DFT results

HSE06 hybrid DFT predicts that the (11-20) facet of CuGaSTe (space group R3m) (6.0 Å film) has a CBM depth below vacuum of 4.47 eV.
r2SCAN meta-GGA predicts that the (001) facet of molybdenum dioxide (MoO2) (space group Fd-3m) (8.1 Å film) has an E_surf of -0.23 J/m².
vdW-DF-cx predicts that a Cl substitutional on O (Cl_O) in alpha-sodium cobalt oxide (12.5% Cl) (remark: doubtful: the run may have ended in a false, metastable or unconverged electronic or spin state) has a net magnetic moment of the simulation cell (spin only) of 10.95 Bohr magnetons and a maximum local spin moment of 2.692 Bohr magnetons.
DFT (PBEsol) predicts that Ta2RuCo (space group P4/mmm) (remark: not the ground state) has a net magnetization of 0.31 μ_B/atom.
DFT (PBE) predicts that the (110) facet of L10 MnGa (13.4 Å film) has an E_surf of 1.41 J/m².
r2SCAN+SOC predicts that an In substitutional on Al (In_Al) (site 3 of 5) in NiCuAl5 (space group R3m) (1 in 20) has a density of states N(E) averaged over approximately E_F ± 0.4 eV of 0.362 states/eV per atom.
rev-vdW-DF2 gives WMoTe4 (space group C2/m) a formation energy of -0.16 eV atom⁻¹.
PET-OMAD-S (machine-learned potential) predicts that a nanosheet of SnGeSb4Te8 (space group C2/m) (1 layer) (remark: doubtful: it includes the strain energy of another functional's geometry) has a formation energy of -0.12 eV atom⁻¹.
PET-OMAD-S+D3(BJ) (machine-learned potential) predicts that InGaPSb (space group Cm) has a formation energy of -0.09 eV atom⁻¹.
DFT (PBEsol) gives the (001) facet of indium oxide (In2O3) (space group C2/c) (10.6 Å film) a mean nearest-neighbour distance of 2.045 Å, a slab thickness d between the centres of the outermost atoms of 9.529 Å and a min. internuclear distance of 1.935 Å.
MEAM (force field) gives MnCo2Ni (space group Pmm2) a wavenumber of the lowest-lying optical phonon at the Brillouin zone centre (negative if imaginary) of 133.9 cm⁻¹.
PET-OMat-S (machine-learned potential) gives TaN (space group P-62m) a formation energy of -1.19 eV atom⁻¹. Experiment gives TaN (phase not stated) a formation enthalpy of -58.2 kcal/mol, or -1.26 eV/atom (298 K).